We ran DFT-r2SCAN on tetragonal Zr2GeAsTe2 (space group P-4m2, #115) and found that its bulk resistivity at room temperature is 19.8 μΩ cm.
When Heusler LuPd2Pb (space group Fm-3m, #225) is calculated with DFT-r2SCAN, the bulk resistivity at room temperature is 45.6 μΩ cm.
When tetragonal LaCu2Si2 (space group I4/mmm, #139) is calculated with DFT-PBEsol, the bulk resistivity at room temperature is 12.2 μΩ cm.
When tetragonal HfSiSe (space group P4/nmm, #129) is calculated with DFT-PBEsol, the bulk resistivity at room temperature is 17.9 μΩ cm.
We ran DFT-PBEsol on hexagonal CaPt2Zn3 (space group P6/mmm, #191) and found that its bulk resistivity at room temperature is 9.3 μΩ cm.
When LiPt2Al (space group I4/mmm) is calculated with DFT-PBEsol, the bulk resistivity at room temperature is 2.7 μΩ cm.
When KLiBi2 (space group P4/mmm) is calculated with DFT-PBEsol, the bulk resistivity at room temperature is 28.4 μΩ cm.
We ran DFT-PBEsol on hexagonal LaMg2 (space group P63/mmc, #194) and found that its bulk resistivity at room temperature is 195.7 μΩ cm.
We ran DFT-r2SCAN on Nb2AlC MAX phase (space group P63/mmc, #194) and found that its bulk resistivity at room temperature is 16.2 μΩ cm. In experiments on it, the resistivity is 39 μΩ cm (211 MAX phase, 300 K).
We ran DFT-r2SCAN on tetragonal SrRh2BP (space group I4mm, #107) and found that its bulk resistivity at room temperature is 26.4 μΩ cm.
When LiNi2Al4 (space group P4/mmm) is calculated with DFT-PBEsol, the bulk resistivity at room temperature is 5.8 μΩ cm.
We ran DFT-r2SCAN on trigonal LiYPd2As2 (space group P-3m1, #164) and found that its bulk resistivity at room temperature is 31.0 μΩ cm.
We ran DFT-r2SCAN on rhombohedral Li2CaCu2As2 (space group R-3m, #166) and found that its bulk resistivity at room temperature is 65.3 μΩ cm.
When ScNiZnAl (space group F-43m) is calculated with DFT-r2SCAN, the bulk resistivity at room temperature is 24.6 μΩ cm.
When SrIr3B2 (space group P6/mmm) is calculated with DFT-PBEsol, the bulk resistivity at room temperature is 12.4 μΩ cm.
When tetragonal ZrCuSi2 (space group P4/nmm, #129) is calculated with DFT-r2SCAN, the bulk resistivity at room temperature is 22.8 μΩ cm.
When tetragonal BaAcSb (space group I4/mmm, #139) is calculated with DFT-PBEsol, the bulk resistivity at room temperature is 96.5 μΩ cm.
When tetragonal Os2AgAu2Al3 (space group P4mm, #99) is calculated with DFT-r2SCAN, the bulk resistivity at room temperature is 11.2 μΩ cm.
When tetragonal Mg3Au2Bi (space group P4/mmm, #123) is calculated with DFT-PBEsol, the bulk resistivity at room temperature is 11.3 μΩ cm.
When orthorhombic TiCuGaSi (space group Pmmm, #47) is calculated with DFT-r2SCAN, the bulk resistivity at room temperature is 10.8 μΩ cm.
We ran DFT-PBEsol on tetragonal Hf4ZnP (space group I422, #97) and found that its bulk resistivity at room temperature is 53.0 μΩ cm.
We ran DFT-r2SCAN on ScBC (space group P63/mmc) and found that its bulk resistivity at room temperature is 6.5 μΩ cm.
When RuGaAl (space group P4/mmm) is calculated with DFT-PBEsol, the bulk resistivity at room temperature is 48.7 μΩ cm.
We ran DFT-PBEsol on orthorhombic SrAg2 (space group Imma, #74) and found that its bulk resistivity at room temperature is 9.4 μΩ cm.
When orthorhombic ScIrH (space group Pmma, #51) is calculated with DFT-PBEsol, the bulk resistivity at room temperature is 10.9 μΩ cm.
When YPaPt4 (space group I4mm) is calculated with DFT-r2SCAN, the bulk resistivity at room temperature is 10.7 μΩ cm.
We ran DFT-r2SCAN on trigonal BaInSn (space group P3m1, #156) and found that its bulk resistivity at room temperature is 96.6 μΩ cm.
When hexagonal ordered Hf0.5Zr0.5 (space group P-6m2, #187) is calculated with DFT-PBEsol, the bulk resistivity at room temperature is 32.0 μΩ cm.
When rhombohedral Li2Ag3 (space group R-3m, #166) is calculated with DFT-r2SCAN, the bulk resistivity at room temperature is 5.2 μΩ cm.
We ran DFT-r2SCAN on Mg2Pd5Zn3 (space group Cmmm) and found that its bulk resistivity at room temperature is 4.8 μΩ cm.
We ran DFT-r2SCAN on cubic Ni4Be3Si (space group Im-3m, #229) and found that its bulk resistivity at room temperature is 13.2 μΩ cm.
We ran DFT-PBEsol on cubic Ta2MoOs (space group Fm-3m, #225) and found that its bulk resistivity at room temperature is 7.3 μΩ cm.